Simulation summary

PBEsol run on MnBa3Sb2O9 in P-3m1, No. 164, point defect Bi(Sb), 1 in 4 finished: density of states within about 0.4 eV of the Fermi level = 0.097 states/eV per atom, spin polarisation near the Fermi level = 62.08 %, net spin moment of the cell = 7.59 μB, largest spin moment on one atom = 3.851 μB
HSE06 run on Al3Fe2Si in Fd-3m, No. 227, point defect Ga(Si), 1 in 4 finished: density of states within about 0.4 eV of the Fermi level = 0.307 states/eV per atom
revTPSS run on Hf2Al in P63/mmc finished: density of states within about 0.4 eV of the Fermi level = 0.851 states/eV per atom
PBEsol run on Zn8Sc3Y in P3m1, No. 156, neutral point defect Y(Zn) (site 4 of 4), 36-atom cell finished: density of states within about 0.4 eV of the Fermi level = 0.805 states/eV per atom